{"compound": "amorphous indium gallium zinc oxide with an atomic ratio of In:Ga:Zn = 1:1:2", "system": "O atom (neighbours Ga at 1.82 Å (which has 3 O), Zn at 1.87 Å (4 O), Zn at 1.95 Å (4 O); 3.23 Å from the defect) at an O vacancy with one H 3.4 Å away (charge 0; as H on metal; the missing O was bonded to 1 Ga and 3 Zn; the metals nearest to the vacant site are Zn at 1.8 Å, Ga at 1.8 Å, Zn at 2.9 Å, Zn at 3.4 Å and Zn at 3.4 Å)", "method": "LAK on r2SCAN geometries", "remark": "not checked against measurements; a learned potential made the glass; this form is never the stable one in HSE06", "one-third of the trace of the ¹⁷O hyperfine tensor [MHz]": -50.5, "smallest-magnitude ¹⁷O A-tensor principal component [MHz]": -33.1, "intermediate-magnitude ¹⁷O A-tensor principal component [MHz]": -33.9, "¹⁷O HFC tensor principal value of greatest magnitude [MHz]": -84.6}